Y2Sc2AlInN6 (C2) | optB88-vdW | m_e*: 0.43 m_0
LaLuZr₂O₇ (Imma) | PW91 | m_e*: 0.66 m_0
WMoS4 (Pmmn), sheet, 1 layer | PBE | m_e*: 0.43 m_0
ScAlO3 (R3c) | PBE (remark: doubtful) | m_e*: 2.80 m_0